First-principles data

According to Stillinger-Weber (force field), ordered CdS0.75Te0.25 in Amm2 (+3% biaxial strain in the (010) plane, other dimensions held) has an energy relative to the unstrained cell of 19.36 meV/atom and a mean in-plane stress, positive in tension of 3.640 GPa.

According to DFT-PBE, HfCrO5 in Pm (remark: doubtful) has an energy of formation of -2.22 eV per atom.

At the DFT-PBEsol level, NiAs-type MoN (-1% biaxial strain in the (0001) plane) shows a strain normal to the (0001) plane of 0.568 %.

At the HSE06@PBE level, K5RbS6 in Amm2 (-4.5% biaxial strain in the (100) plane) shows a calculated smallest direct gap of 2.622 eV.

According to DFT (LDA), C15 ZrV2 in Fd-3m has a density of states within about 0.2 eV of the Fermi level of 1.698 states/eV per atom.

According to PET-OMat-S (machine-learned potential), ordered Ga0.2Al0.8As in R3m (-1% biaxial strain in the (11-20) plane) has an energy relative to the unstrained cell of 2.032 meV/atom and a mean in-plane stress, positive in tension of -1.406 GPa.

According to DFT-PBE, a two-dimensional crystal of ordered ZrSe1.5S1.5 (remark: doubtful) has an electron affinity of 5.18 eV.

At the DFT (LDA) level, MnPtPdNi in Pmmm (on the lattice of MnCoPdNi) shows a calculated band gap of 0.00 eV.